Relaxed structures from a DFT study of Zr substituting for Ni at the Σ5 (210)[001] symmetric tilt grain boundary in CsCl-type NiAl; one Zr atom per 0.37 nm² of boundary, pulled along its normal at 0 K with the lateral lattice held, 88-site bicrystal 5.7 Å across at its narrowest with boundaries 14 Å apart

They can include metastable forms, forms that only their symmetry keeps from distorting, and reference structures, such as a clean host or a free molecule. Many lattices were held, and may come from another functional. Learned potentials proposed many of the starting structures, and made any amorphous part.

A periodic cell (44 Al, 42 Ni and 2 Zr atoms), relaxed in r2SCAN with the lattice held, which leaves a tensile stress of 14.6 GPa along z:
88
Lattice="5.7241 0 0 2.862 6.3997 0 0 0 33.8045" pbc="T T T"
Al 6.445 5.225 0.346
Al 3.58 2.803 1.338
Ni 2.242 4.787 2.265
Ni 4.916 4.782 2.254
Al 3.576 0.279 2.89
Al 0.72 0.33 3.024
Ni 2.214 2.222 3.651
Ni 4.944 2.221 3.652
Al 6.438 4.147 4.224
Al 3.583 4.196 4.329
Ni 5.038 6.124 4.996
Ni 7.842 6.123 4.984
Al 3.578 1.687 5.707
Al 6.44 1.679 5.666
Ni 2.132 3.642 6.339
Ni 5.024 3.639 6.358
Al 3.576 5.593 7.044
Al 6.442 5.597 7.06
Ni 2.14 1.147 7.769
Ni 5.016 1.146 7.76
Al 3.575 3.096 8.41
Al 6.441 3.098 8.418
Ni 5.005 5.044 9.098
Ni 7.872 5.05 9.109
Al 0.711 0.589 9.817
Al 3.58 0.589 9.811
Ni 2.145 2.538 10.46
Ni 5.007 2.553 10.462
Al 3.569 4.5 11.161
Al 6.444 4.5 11.161
Ni 2.146 0.021 11.882
Ni 5.005 0.046 11.918
Al 3.541 2 12.513
Al 6.471 2 12.513
Ni 2.144 3.94 13.208
Ni 5.005 3.966 13.192
Al 3.581 5.899 13.997
Al 6.429 5.899 13.997
Ni 5.005 1.494 14.389
Ni 2.142 1.456 14.782
Al 3.615 3.363 15.31
Al 6.394 3.364 15.306
Ni 5.005 5.311 15.993
Zr 5 0.468 16.746
Al 2.142 1.175 17.249
Al 5.004 3.598 18.238
Ni 3.67 1.618 19.157
Ni 6.343 1.614 19.167
Al 5.009 6.121 19.792
Al 7.866 6.071 19.927
Ni 3.642 4.18 20.555
Ni 6.371 4.178 20.554
Al 2.147 2.254 21.127
Al 5.002 2.205 21.232
Ni 0.743 0.278 21.887
Ni 3.547 0.277 21.898
Al 2.145 4.721 22.568
Al 5.008 4.713 22.61
Ni 6.454 2.758 23.242
Ni 3.562 2.762 23.261
Al 5.009 0.808 23.947
Al 2.144 0.804 23.963
Ni 3.569 5.255 24.662
Ni 6.446 5.253 24.673
Al 2.145 3.303 25.321
Al 5.01 3.305 25.313
Ni 0.713 1.35 26.012
Ni 3.58 1.357 25.999
Al 5.005 5.811 26.714
Al 7.874 5.812 26.72
Ni 3.578 3.847 27.366
Ni 6.44 3.863 27.363
Al 2.141 1.9 28.064
Al 5.016 1.9 28.063
Ni 3.581 6.354 28.821
Ni 6.44 6.379 28.786
Al 2.115 4.4 29.416
Al 5.044 4.4 29.415
Ni 3.58 2.434 30.094
Ni 6.441 2.46 30.111
Al 2.156 0.501 30.9
Al 5.004 0.501 30.9
Ni 3.581 4.905 31.291
Ni 6.444 4.943 31.683
Al 2.191 3.035 32.208
Al 4.97 3.037 32.213
Ni 3.58 1.088 32.895
Zr 3.588 5.932 33.648

A periodic cell (44 Al, 42 Ni and 2 Zr atoms), relaxed in PBEsol with the lattice held, which leaves a compressive stress of 6.8 GPa along z:
88
Lattice="5.7258 0 0 2.8629 6.4016 0 0 0 28.8398" pbc="T T T"
Al 6.45 4.426 0.765
Al 3.586 4.087 0.937
Ni 5.031 6.105 1.721
Ni 7.865 6.105 1.728
Al 3.586 1.636 1.917
Al 6.447 1.725 2.066
Ni 2.121 3.58 2.743
Ni 5.048 3.583 2.747
Al 6.446 5.441 3.516
Al 3.586 5.463 3.47
Ni 2.182 1.021 3.974
Ni 4.988 1.019 3.978
Al 3.585 2.889 4.604
Al 6.447 2.873 4.635
Ni 2.165 4.756 5.312
Ni 5.004 4.762 5.316
Al 0.721 0.312 5.876
Al 3.584 0.301 5.897
Ni 2.16 2.213 6.487
Ni 5.009 2.199 6.48
Al 3.588 4.109 7.175
Al 6.443 4.11 7.168
Ni 5.011 6.037 7.764
Ni 7.882 6.022 7.77
Al 0.71 1.558 8.366
Al 3.595 1.556 8.373
Ni 2.15 3.477 9.051
Ni 5.017 3.454 9.052
Al 3.589 5.362 9.662
Al 6.441 5.363 9.657
Ni 2.151 0.935 10.185
Ni 5.016 0.908 10.258
Al 3.573 2.81 10.929
Al 6.456 2.811 10.93
Ni 5.015 4.64 11.632
Ni 2.15 4.717 11.615
Al 0.812 0.237 12.018
Al 3.489 0.236 12.016
Ni 2.152 2.097 12.807
Ni 5.013 2.138 12.807
Al 3.592 3.978 13.551
Al 6.433 3.976 13.554
Ni 5.011 5.988 14.057
Zr 7.874 6.335 14.176
Al 2.136 1.98 15.185
Al 5.001 2.319 15.357
Ni 0.722 0.302 16.148
Ni 3.555 0.302 16.14
Al 5.001 4.77 16.337
Al 2.139 4.681 16.486
Ni 3.539 2.823 17.166
Ni 6.465 2.826 17.163
Al 5 0.943 17.89
Al 2.14 0.965 17.936
Ni 3.598 5.387 18.398
Ni 6.405 5.385 18.394
Al 5.002 3.517 19.024
Al 2.139 3.533 19.055
Ni 3.582 1.644 19.736
Ni 6.422 1.65 19.732
Al 5.002 6.105 20.317
Al 7.865 6.094 20.296
Ni 3.577 4.207 20.9
Ni 6.426 4.193 20.907
Al 2.143 2.296 21.588
Al 4.998 2.296 21.595
Ni 0.704 0.383 22.19
Ni 3.575 0.369 22.183
Al 4.992 4.85 22.793
Al 7.876 4.848 22.786
Ni 6.436 2.929 23.471
Ni 3.57 2.952 23.472
Al 2.146 1.042 24.077
Al 4.997 1.044 24.081
Ni 6.436 5.472 24.605
Ni 3.57 5.497 24.678
Al 5.013 3.596 25.349
Al 2.13 3.595 25.35
Ni 6.436 1.689 26.034
Ni 3.571 1.766 26.051
Al 5.097 6.169 26.436
Al 7.774 6.169 26.438
Ni 3.573 4.267 27.227
Ni 6.434 4.309 27.228
Al 2.153 2.43 27.974
Al 4.995 2.427 27.971
Ni 3.575 0.418 28.477
Zr 0.713 0.07 28.596

A periodic cell (44 Al, 42 Ni and 2 Zr atoms), relaxed in PBEsol with the lattice held, which leaves a compressive stress of 0.0 GPa along z:
88
Lattice="5.7258 0 0 2.8629 6.4016 0 0 0 29.705" pbc="T T T"
Al 6.446 4.296 0.797
Al 3.583 3.974 0.976
Ni 5.015 5.969 1.79
Ni 7.873 5.967 1.803
Al 3.584 1.505 1.998
Al 0.72 1.579 2.211
Ni 2.133 3.456 2.843
Ni 5.032 3.455 2.842
Al 3.587 5.347 3.6
Al 6.441 5.323 3.631
Ni 2.184 0.905 4.112
Ni 4.983 0.899 4.122
Al 3.585 2.784 4.763
Al 6.444 2.77 4.788
Ni 2.159 4.659 5.476
Ni 5.006 4.662 5.492
Al 0.722 0.219 6.058
Al 3.581 0.208 6.077
Ni 2.156 2.128 6.685
Ni 5.01 2.114 6.694
Al 3.581 4.035 7.388
Al 6.447 4.034 7.383
Ni 5.011 5.965 7.993
Ni 7.879 5.965 7.989
Al 0.719 1.493 8.617
Al 3.584 1.492 8.621
Ni 2.149 3.421 9.317
Ni 5.015 3.393 9.302
Al 3.58 5.323 9.928
Al 6.448 5.324 9.925
Ni 2.152 0.863 10.494
Ni 5.014 0.879 10.542
Al 3.565 2.775 11.242
Al 6.462 2.775 11.242
Ni 5.015 4.638 11.88
Ni 2.15 4.706 11.916
Al 0.796 0.226 12.379
Al 3.507 0.225 12.381
Ni 2.15 2.109 13.211
Ni 5.013 2.167 13.176
Al 3.604 4.044 13.862
Al 6.421 4.044 13.865
Ni 5.011 6.065 14.507
Zr 5.016 0.003 14.632
Al 2.131 2.114 15.65
Al 4.995 2.437 15.829
Ni 3.563 0.442 16.643
Ni 0.703 0.444 16.656
Al 4.994 4.906 16.852
Al 7.857 4.831 17.063
Ni 3.545 2.956 17.695
Ni 6.444 2.955 17.696
Al 2.136 1.087 18.484
Al 4.991 1.063 18.453
Ni 3.594 5.511 18.975
Ni 6.393 5.505 18.966
Al 2.133 3.64 19.641
Al 4.993 3.626 19.616
Ni 3.571 1.748 20.344
Ni 6.417 1.751 20.329
Al 4.996 6.202 20.93
Al 7.855 6.191 20.911
Ni 3.566 4.296 21.547
Ni 6.421 4.282 21.538
Al 2.13 2.376 22.236
Al 4.995 2.375 22.241
Ni 0.697 0.446 22.841
Ni 3.566 0.444 22.846
Al 4.993 4.918 23.473
Al 7.858 4.917 23.469
Ni 3.562 3.017 24.155
Ni 6.427 2.988 24.17
Al 2.129 1.086 24.778
Al 4.996 1.087 24.781
Ni 6.425 5.547 25.346
Ni 3.562 5.531 25.395
Al 2.115 3.635 26.094
Al 5.011 3.636 26.094
Ni 3.562 1.772 26.734
Ni 6.426 1.704 26.769
Al 5.07 6.185 27.234
Al 7.781 6.184 27.232
Ni 3.563 4.245 28.028
Ni 6.426 4.302 28.064
Al 2.155 2.368 28.718
Al 4.973 2.368 28.715
Ni 3.566 0.346 29.358
Zr 0.698 0.008 29.484

A periodic cell (44 Al, 42 Ni and 2 Zr atoms), relaxed in PBEsol with the lattice held, which leaves a tensile stress of 5.0 GPa along z:
88
Lattice="5.7258 0 0 2.8629 6.4016 0 0 0 30.5702" pbc="T T T"
Al 6.443 4.134 0.82
Al 3.579 3.816 1.021
Ni 4.996 5.79 1.859
Ni 7.888 5.785 1.87
Al 3.583 1.328 2.103
Al 0.722 1.393 2.35
Ni 2.143 3.288 2.946
Ni 5.023 3.283 2.93
Al 3.588 5.193 3.731
Al 6.438 5.17 3.743
Ni 4.982 0.748 4.257
Ni 2.185 0.755 4.255
Al 6.441 2.639 4.944
Al 3.588 2.652 4.926
Ni 2.156 4.542 5.643
Ni 5.01 4.546 5.669
Al 0.722 0.112 6.239
Al 3.581 0.105 6.257
Ni 2.152 2.034 6.896
Ni 5.014 2.027 6.921
Al 3.581 3.954 7.601
Al 6.448 3.953 7.599
Ni 5.013 5.899 8.225
Ni 7.879 5.899 8.204
Al 0.721 1.424 8.87
Al 3.583 1.425 8.87
Ni 5.016 3.335 9.562
Ni 2.151 3.354 9.573
Al 3.57 5.28 10.183
Al 6.46 5.28 10.182
Ni 2.153 0.794 10.794
Ni 5.013 0.837 10.836
Al 3.558 2.741 11.551
Al 6.47 2.741 11.55
Ni 5.015 4.63 12.09
Ni 2.151 4.705 12.212
Al 0.795 0.225 12.746
Al 3.508 0.223 12.751
Ni 5.013 2.206 13.528
Ni 2.15 2.152 13.613
Al 3.622 4.126 14.172
Al 6.404 4.127 14.174
Ni 5.01 6.169 14.984
Zr 5.019 0.096 15.082
Al 2.131 2.27 16.105
Al 4.995 2.589 16.306
Ni 3.578 0.614 17.145
Ni 0.686 0.62 17.155
Al 4.991 5.076 17.387
Al 7.851 5.012 17.636
Ni 3.55 3.121 18.214
Ni 6.43 3.116 18.231
Al 2.136 1.234 19.028
Al 4.985 1.212 19.016
Ni 6.388 5.65 19.541
Ni 3.592 5.657 19.541
Al 2.133 3.765 20.229
Al 4.985 3.752 20.211
Ni 6.418 1.862 20.928
Ni 3.563 1.858 20.954
Al 4.992 6.3 21.542
Al 7.852 6.292 21.524
Ni 3.559 4.378 22.206
Ni 6.421 4.371 22.18
Al 2.125 2.451 22.884
Al 4.993 2.45 22.886
Ni 0.694 0.505 23.49
Ni 3.561 0.505 23.51
Al 4.991 4.98 24.155
Al 7.853 4.98 24.155
Ni 3.558 3.069 24.847
Ni 6.423 3.05 24.857
Al 2.114 1.124 25.467
Al 5.004 1.124 25.469
Ni 3.56 5.567 26.121
Ni 6.419 5.609 26.079
Al 2.103 3.663 26.835
Al 5.016 3.663 26.836
Ni 3.558 1.774 27.375
Ni 6.422 1.699 27.499
Al 5.065 6.181 28.036
Al 7.778 6.18 28.031
Ni 3.56 4.198 28.812
Ni 6.424 4.251 28.898
Al 2.17 2.277 29.46
Al 4.951 2.279 29.457
Ni 3.565 0.235 30.27
Zr 3.553 6.308 30.367

A periodic cell (44 Al, 42 Ni and 2 Zr atoms), relaxed in PBEsol with the lattice held, which leaves a tensile stress of 9.6 GPa along z:
88
Lattice="5.7258 0 0 2.8629 6.4016 0 0 0 31.4354" pbc="T T T"
Al 6.436 4.082 0.796
Al 3.573 3.697 1.111
Ni 4.977 5.67 1.931
Ni 7.899 5.664 1.936
Al 3.579 1.202 2.222
Al 0.721 1.265 2.461
Ni 5.02 3.165 3.038
Ni 2.141 3.17 3.065
Al 3.584 5.088 3.859
Al 6.434 5.07 3.855
Ni 4.98 0.644 4.389
Ni 2.177 0.651 4.402
Al 3.587 2.565 5.087
Al 6.435 2.552 5.101
Ni 2.149 4.469 5.812
Ni 5.011 4.473 5.84
Al 0.717 0.045 6.423
Al 3.58 0.042 6.437
Ni 2.145 1.978 7.1
Ni 5.014 1.977 7.135
Al 3.578 3.912 7.814
Al 6.445 3.912 7.815
Ni 7.876 5.867 8.426
Ni 5.01 5.87 8.455
Al 0.718 1.396 9.119
Al 3.58 1.397 9.116
Ni 2.149 3.328 9.826
Ni 5.012 3.321 9.826
Al 3.563 5.271 10.448
Al 6.462 5.271 10.447
Ni 2.153 0.782 11.093
Ni 5.01 0.831 11.121
Al 6.471 2.747 11.85
Al 3.553 2.748 11.852
Ni 5.014 4.653 12.367
Ni 2.149 4.724 12.52
Al 0.786 0.249 13.097
Al 3.513 0.247 13.105
Ni 5.013 2.241 13.844
Ni 2.148 2.195 13.982
Al 3.624 4.178 14.513
Al 6.401 4.179 14.517
Ni 5.01 6.214 15.426
Zr 5.022 0.195 15.514
Al 2.136 2.316 16.513
Al 4.999 2.699 16.829
Ni 3.595 0.727 17.647
Ni 0.675 0.732 17.654
Al 4.995 5.194 17.942
Al 7.852 5.133 18.179
Ni 3.553 3.232 18.757
Ni 6.432 3.226 18.782
Al 2.139 1.327 19.572
Al 4.989 1.308 19.575
Ni 6.396 5.746 20.121
Ni 3.592 5.752 20.107
Al 2.138 3.844 20.819
Al 4.986 3.832 20.805
Ni 6.424 1.927 21.529
Ni 3.562 1.924 21.556
Al 7.856 6.352 22.141
Al 4.993 6.355 22.155
Ni 6.427 4.418 22.82
Ni 3.559 4.419 22.853
Al 2.128 2.484 23.532
Al 4.995 2.484 23.531
Ni 0.697 0.531 24.143
Ni 3.563 0.527 24.175
Al 4.992 5 24.834
Al 7.856 5 24.837
Ni 3.561 3.075 25.544
Ni 6.424 3.069 25.542
Al 2.11 1.126 26.165
Al 5.011 1.126 26.166
Ni 3.562 5.565 26.842
Ni 6.421 5.615 26.81
Al 2.101 3.649 27.568
Al 5.02 3.649 27.568
Ni 3.559 1.744 28.084
Ni 6.424 1.672 28.239
Al 5.06 6.149 28.823
Al 7.786 6.148 28.815
Ni 3.561 4.155 29.561
Ni 6.424 4.201 29.7
Al 2.172 2.217 30.234
Al 4.949 2.218 30.232
Ni 3.565 0.182 31.145
Zr 3.553 6.202 31.232

A periodic cell (44 Al, 42 Ni and 2 Zr atoms), relaxed in PBEsol with the lattice held, which leaves a tensile stress of 8.9 GPa along z:
88
Lattice="5.7258 0 0 2.8629 6.4016 0 0 0 32.3006" pbc="T T T"
Al 6.429 5.182 0.266
Al 3.576 2.964 1.208
Ni 2.257 4.924 2.11
Ni 4.881 4.926 2.109
Al 3.569 0.444 2.519
Al 0.709 0.505 2.808
Ni 2.218 2.365 3.403
Ni 4.922 2.363 3.405
Al 6.43 4.263 3.959
Al 3.572 4.32 4.101
Ni 5.051 6.25 4.681
Ni 7.811 6.247 4.665
Al 3.57 1.784 5.402
Al 6.431 1.775 5.361
Ni 2.117 3.724 6.026
Ni 5.02 3.718 6.038
Al 3.566 5.668 6.681
Al 6.434 5.668 6.703
Ni 2.128 1.193 7.394
Ni 5.009 1.194 7.401
Al 3.568 3.14 8.021
Al 6.431 3.14 8.031
Ni 4.995 5.077 8.682
Ni 7.866 5.084 8.69
Al 0.706 0.602 9.394
Al 3.568 0.602 9.387
Ni 2.137 2.555 9.994
Ni 4.999 2.565 10.021
Al 3.561 4.494 10.696
Al 6.438 4.493 10.695
Ni 4.996 0.008 11.419
Ni 5.001 6.395 11.433
Al 3.538 1.963 11.985
Al 6.459 1.961 11.985
Ni 2.135 3.878 12.701
Ni 4.999 3.888 12.664
Al 3.575 5.813 13.448
Al 6.424 5.813 13.455
Ni 4.997 1.415 13.832
Ni 2.136 1.384 14.04
Al 3.598 3.28 14.74
Al 6.398 3.278 14.74
Ni 4.995 5.219 15.457
Zr 5.012 0.234 16.073
Al 2.147 1.215 16.416
Al 5.002 3.433 17.359
Ni 3.696 1.472 18.259
Ni 6.321 1.473 18.26
Al 5.01 5.954 18.669
Al 7.869 5.892 18.958
Ni 3.656 4.034 19.555
Ni 6.36 4.032 19.554
Al 2.148 2.134 20.109
Al 5.006 2.077 20.252
Ni 0.767 0.15 20.815
Ni 3.527 0.148 20.831
Al 2.147 4.623 21.511
Al 5.008 4.613 21.552
Ni 3.558 2.679 22.188
Ni 6.461 2.673 22.176
Al 5.012 0.729 22.831
Al 2.144 0.729 22.853
Ni 6.45 5.204 23.544
Ni 3.569 5.203 23.551
Al 2.147 3.257 24.181
Al 5.01 3.258 24.171
Ni 0.712 1.314 24.84
Ni 3.583 1.321 24.832
Al 5.01 5.795 25.537
Al 7.872 5.796 25.544
Ni 6.441 3.843 26.143
Ni 3.579 3.832 26.171
Al 2.14 1.904 26.845
Al 5.017 1.904 26.846
Ni 3.576 0.002 27.583
Ni 3.582 6.389 27.569
Al 2.119 4.436 28.135
Al 5.04 4.435 28.136
Ni 3.579 2.51 28.814
Ni 6.444 2.52 28.851
Al 2.154 0.585 29.606
Al 5.003 0.584 29.598
Ni 3.58 4.982 29.983
Ni 6.442 5.013 30.19
Al 2.18 3.119 30.89
Al 4.98 3.117 30.89
Ni 3.584 1.178 31.607
Zr 3.564 6.163 32.223

A periodic cell (44 Al, 42 Ni and 2 Zr atoms), relaxed in PBEsol with the lattice held, which leaves a tensile stress of 12.5 GPa along z:
88
Lattice="5.7258 0 0 2.8629 6.4016 0 0 0 33.1658" pbc="T T T"
Al 6.423 5.197 0.292
Al 3.58 2.824 1.245
Ni 2.248 4.811 2.169
Ni 4.885 4.811 2.169
Al 3.567 0.313 2.72
Al 0.706 0.381 2.903
Ni 2.212 2.253 3.531
Ni 4.922 2.252 3.532
Al 6.427 4.166 4.087
Al 3.57 4.223 4.215
Ni 7.823 6.15 4.83
Ni 5.036 6.15 4.842
Al 6.429 1.692 5.522
Al 3.567 1.702 5.568
Ni 5.016 3.648 6.208
Ni 2.116 3.654 6.192
Al 3.564 5.602 6.876
Al 6.431 5.605 6.895
Ni 2.126 1.143 7.609
Ni 5.006 1.143 7.605
Al 3.564 3.094 8.235
Al 6.43 3.096 8.244
Ni 4.993 5.038 8.911
Ni 7.863 5.046 8.923
Al 0.701 0.574 9.64
Al 3.567 0.575 9.633
Ni 2.134 2.529 10.254
Ni 4.996 2.543 10.268
Al 3.559 4.482 10.964
Al 6.434 4.481 10.964
Ni 4.994 0.01 11.712
Ni 4.998 6.396 11.707
Al 3.534 1.97 12.288
Al 6.457 1.97 12.288
Ni 2.133 3.897 13.001
Ni 4.996 3.92 12.975
Al 3.567 5.849 13.774
Al 6.426 5.849 13.779
Ni 4.996 1.451 14.16
Ni 2.132 1.414 14.446
Al 3.599 3.313 15.084
Al 6.392 3.312 15.081
Ni 4.993 5.261 15.769
Zr 5.008 0.36 16.472
Al 2.145 1.198 16.875
Al 5 3.57 17.828
Ni 3.69 1.584 18.749
Ni 6.327 1.583 18.754
Al 5.011 6.081 19.302
Al 7.87 6.013 19.486
Ni 3.654 4.142 20.116
Ni 6.364 4.141 20.113
Al 2.149 2.228 20.67
Al 5.006 2.171 20.798
Ni 0.754 0.245 21.413
Ni 3.541 0.243 21.425
Al 2.148 4.702 22.105
Al 5.01 4.692 22.151
Ni 3.561 2.746 22.791
Ni 6.461 2.741 22.775
Al 2.146 0.789 23.477
Al 5.013 0.792 23.459
Ni 3.571 5.251 24.188
Ni 6.451 5.251 24.192
Al 2.148 3.298 24.827
Al 5.013 3.3 24.818
Ni 0.714 1.348 25.507
Ni 3.584 1.355 25.494
Al 5.011 5.819 26.216
Al 7.876 5.819 26.223
Ni 6.443 3.864 26.836
Ni 3.581 3.85 26.851
Al 2.144 1.912 27.547
Al 5.019 1.911 27.547
Ni 3.584 6.383 28.295
Ni 6.442 6.399 28.29
Al 2.121 4.424 28.87
Al 5.044 4.423 28.871
Ni 3.582 2.473 29.558
Ni 6.447 2.497 29.584
Al 2.152 0.545 30.365
Al 5.011 0.545 30.355
Ni 3.583 4.943 30.743
Ni 6.447 4.98 31.029
Al 2.188 3.082 31.666
Al 4.98 3.081 31.666
Ni 3.591 1.133 32.352
Zr 3.556 6.034 33.055

A periodic cell (44 Al, 42 Ni and 2 Zr atoms), relaxed in PBEsol with the lattice held, which leaves a tensile stress of 15.0 GPa along z:
88
Lattice="5.7258 0 0 2.8629 6.4016 0 0 0 34.031" pbc="T T T"
Al 6.434 5.2 0.345
Al 3.577 2.796 1.337
Ni 2.243 4.788 2.266
Ni 4.898 4.782 2.259
Al 3.569 0.275 2.897
Al 0.711 0.341 3.014
Ni 2.211 2.217 3.681
Ni 4.93 2.216 3.678
Al 6.431 4.143 4.229
Al 3.575 4.199 4.347
Ni 5.032 6.124 5.011
Ni 7.835 6.124 5.002
Al 3.57 1.69 5.741
Al 6.434 1.68 5.693
Ni 5.019 3.647 6.384
Ni 2.12 3.65 6.365
Al 3.569 5.604 7.075
Al 6.434 5.609 7.092
Ni 2.131 1.159 7.817
Ni 5.009 1.157 7.804
Al 3.568 3.114 8.448
Al 6.434 3.116 8.458
Ni 4.998 5.068 9.148
Ni 7.866 5.071 9.154
Al 0.702 0.612 9.873
Al 3.573 0.612 9.868
Ni 2.138 2.567 10.513
Ni 5 2.58 10.511
Al 3.563 4.531 11.222
Al 6.438 4.53 11.223
Ni 2.138 0.051 11.946
Ni 4.999 0.079 11.993
Al 3.534 2.037 12.58
Al 6.466 2.037 12.58
Ni 2.137 3.984 13.277
Ni 4.999 4.008 13.268
Al 3.573 5.943 14.088
Al 6.427 5.942 14.086
Ni 5 1.539 14.461
Ni 2.136 1.488 14.891
Al 3.605 3.399 15.401
Al 6.393 3.399 15.398
Ni 5.001 5.352 16.071
Zr 4.993 0.562 16.843
Al 2.135 1.198 17.361
Al 5.002 3.6 18.352
Ni 3.675 1.615 19.273
Ni 6.33 1.609 19.284
Al 5.004 6.121 19.912
Al 7.862 6.056 20.03
Ni 3.643 4.181 20.695
Ni 6.362 4.179 20.695
Al 2.142 2.254 21.245
Al 4.998 2.198 21.363
Ni 0.738 0.272 22.016
Ni 3.541 0.272 22.027
Al 2.14 4.716 22.709
Al 5.004 4.706 22.756
Ni 6.453 2.746 23.381
Ni 3.555 2.751 23.401
Al 2.14 0.788 24.107
Al 5.005 0.793 24.09
Ni 3.565 5.24 24.819
Ni 6.443 5.238 24.832
Al 2.14 3.281 25.474
Al 5.006 3.283 25.464
Ni 0.708 1.327 26.168
Ni 3.576 1.33 26.163
Al 5.001 5.786 26.882
Al 7.873 5.786 26.888
Ni 3.575 3.817 27.526
Ni 6.437 3.831 27.528
Al 2.138 1.867 28.238
Al 5.013 1.867 28.237
Ni 3.576 6.319 29.009
Ni 6.437 6.346 28.959
Al 2.109 4.361 29.596
Al 5.043 4.361 29.595
Ni 3.577 2.389 30.283
Ni 6.439 2.413 30.292
Al 2.149 0.455 31.103
Al 5.003 0.455 31.1
Ni 3.577 4.858 31.475
Ni 6.441 4.909 31.906
Al 2.184 2.998 32.413
Al 4.971 2.998 32.416
Ni 3.579 1.045 33.085
Zr 3.572 5.831 33.859

A periodic cell (44 Al, 42 Ni and 2 Zr atoms), relaxed in RPBE with the lattice held, which leaves a compressive stress of 6.0 GPa along z:
88
Lattice="5.8323 0 0 2.9162 6.5207 0 0 0 29.3764" pbc="T T T"
Al 6.567 4.499 0.791
Al 3.649 4.166 0.954
Ni 5.12 6.215 1.759
Ni 8.01 6.215 1.766
Al 3.65 1.667 1.949
Al 6.564 1.747 2.115
Ni 2.161 3.636 2.793
Ni 5.136 3.639 2.797
Al 3.65 5.556 3.54
Al 6.564 5.532 3.585
Ni 2.222 1.032 4.057
Ni 5.076 1.03 4.061
Al 3.649 2.936 4.695
Al 6.564 2.92 4.723
Ni 2.202 4.836 5.414
Ni 5.095 4.843 5.419
Al 0.732 0.308 5.989
Al 3.649 0.296 6.011
Ni 2.197 2.244 6.609
Ni 5.101 2.23 6.604
Al 3.653 4.175 7.312
Al 6.56 4.175 7.304
Ni 5.102 6.137 7.91
Ni 8.027 6.121 7.918
Al 0.721 1.576 8.523
Al 3.659 1.574 8.529
Ni 2.188 3.529 9.222
Ni 5.108 3.505 9.223
Al 3.654 5.448 9.843
Al 6.558 5.45 9.839
Ni 2.189 0.939 10.373
Ni 5.106 0.913 10.446
Al 3.636 2.847 11.136
Al 6.576 2.847 11.137
Ni 5.106 4.709 11.846
Ni 2.189 4.793 11.834
Al 0.828 0.227 12.238
Al 3.55 0.227 12.236
Ni 2.19 2.122 13.056
Ni 5.104 2.163 13.05
Al 3.657 4.034 13.807
Al 6.551 4.032 13.809
Ni 5.103 6.077 14.314
Zr 8.019 6.433 14.437
Al 2.174 2.016 15.479
Al 5.091 2.349 15.642
Ni 3.62 0.3 16.446
Ni 0.731 0.3 16.454
Al 5.09 4.848 16.637
Al 2.176 4.768 16.803
Ni 3.604 2.876 17.485
Ni 6.58 2.879 17.482
Al 5.09 0.959 18.228
Al 2.177 0.983 18.273
Ni 3.664 5.485 18.749
Ni 6.519 5.482 18.745
Al 2.176 3.595 19.411
Al 5.092 3.578 19.383
Ni 3.645 1.672 20.107
Ni 6.538 1.678 20.102
Al 5.091 6.218 20.699
Al 8.008 6.206 20.677
Ni 3.64 4.284 21.292
Ni 6.544 4.27 21.297
Al 2.18 2.339 21.992
Al 5.087 2.339 22
Ni 0.714 0.393 22.605
Ni 3.638 0.377 22.598
Al 5.081 4.94 23.217
Al 8.019 4.939 23.211
Ni 3.632 3.009 23.911
Ni 6.553 2.985 23.91
Al 2.182 1.064 24.527
Al 5.086 1.066 24.531
Ni 3.634 5.601 25.134
Ni 6.551 5.575 25.061
Al 2.164 3.667 25.825
Al 5.105 3.667 25.824
Ni 6.551 1.721 26.522
Ni 3.634 1.806 26.534
Al 5.19 6.287 26.924
Al 7.913 6.287 26.926
Ni 3.636 4.351 27.738
Ni 6.551 4.393 27.745
Al 2.19 2.483 28.498
Al 5.083 2.48 28.495
Ni 3.637 0.438 29.003
Zr 0.722 0.082 29.125

A periodic cell (44 Al, 42 Ni and 2 Zr atoms), relaxed in RPBE with the lattice held, which leaves a compressive stress of 0.2 GPa along z:
88
Lattice="5.8323 0 0 2.9162 6.5207 0 0 0 30.2577" pbc="T T T"
Al 6.574 4.346 0.827
Al 3.656 4.042 0.99
Ni 5.116 6.065 1.827
Ni 8.025 6.061 1.845
Al 3.659 1.523 2.033
Al 0.742 1.582 2.275
Ni 2.184 3.496 2.895
Ni 5.13 3.495 2.892
Al 3.662 5.427 3.673
Al 6.567 5.399 3.705
Ni 2.236 0.902 4.202
Ni 5.081 0.895 4.212
Al 3.66 2.82 4.858
Al 6.571 2.804 4.881
Ni 2.208 4.728 5.583
Ni 5.107 4.731 5.6
Al 0.744 0.204 6.175
Al 3.655 0.192 6.198
Ni 2.203 2.15 6.814
Ni 5.113 2.135 6.825
Al 3.656 4.091 7.53
Al 6.575 4.09 7.524
Ni 5.112 6.057 8.146
Ni 8.035 6.056 8.141
Al 0.741 1.501 8.779
Al 3.658 1.501 8.783
Ni 5.117 3.435 9.477
Ni 2.197 3.464 9.491
Al 3.654 5.402 10.114
Al 6.577 5.403 10.111
Ni 2.2 0.856 10.689
Ni 5.115 0.875 10.736
Al 3.637 2.803 11.454
Al 6.592 2.803 11.454
Ni 5.116 4.701 12.09
Ni 2.198 4.775 12.136
Al 0.818 0.21 12.61
Al 3.578 0.208 12.611
Ni 5.113 2.186 13.426
Ni 2.198 2.131 13.471
Al 3.68 4.101 14.114
Al 6.545 4.1 14.118
Ni 5.108 6.15 14.771
Zr 8.031 6.496 14.907
Al 2.163 2.168 15.955
Al 5.081 2.471 16.119
Ni 3.621 0.448 16.956
Ni 0.713 0.452 16.974
Al 5.078 4.99 17.162
Al 7.995 4.932 17.404
Ni 3.607 3.018 18.021
Ni 6.554 3.017 18.024
Al 2.171 1.115 18.835
Al 5.075 1.086 18.802
Ni 3.657 5.619 19.342
Ni 6.501 5.612 19.331
Al 2.166 3.71 20.01
Al 5.078 3.694 19.987
Ni 3.63 1.783 20.73
Ni 6.53 1.786 20.711
Al 5.082 6.321 21.327
Al 7.994 6.309 21.304
Ni 6.534 4.363 21.943
Ni 3.625 4.378 21.953
Al 2.163 2.423 22.653
Al 5.081 2.423 22.659
Ni 0.703 0.457 23.27
Ni 3.626 0.456 23.274
Al 5.079 5.013 23.912
Al 7.997 5.013 23.908
Ni 6.54 3.05 24.62
Ni 3.621 3.079 24.606
Al 2.161 1.111 25.24
Al 5.084 1.112 25.242
Ni 6.538 5.658 25.817
Ni 3.622 5.637 25.865
Al 2.146 3.711 26.583
Al 5.1 3.711 26.583
Ni 3.622 1.812 27.219
Ni 6.539 1.74 27.265
Al 5.159 6.305 27.74
Al 7.919 6.304 27.738
Ni 3.624 4.328 28.554
Ni 6.541 4.382 28.6
Al 2.193 2.413 29.247
Al 5.057 2.413 29.243
Ni 3.629 0.364 29.9
Zr 0.706 0.016 30.035
